DFT results

Measurements on unstrained TaSeS (phase not stated) find a band gap of 0 eV (a metal, no gap). When TaSeS in P2/m (on the lattice of PtSeS) is calculated with r2SCAN, the computed band gap is 0.0 eV. When rhombohedral BaCu3Si in #160 is calculated with r2SCAN, the computed band gap is 0.0 eV. We ran r2SCAN on tetragonal Zr2PtH2 in #139 and found that its computed band gap is 0.0 eV. We ran PBEsol+D3(BJ) on tetragonal ZnSiSb2 in #122 (-0.5% biaxial strain in the (100) plane) and found that its computed band gap is 0.5 eV.